1. Ca2Sc3Se6 in C2/m: r²SCAN incompressibility 56 GPa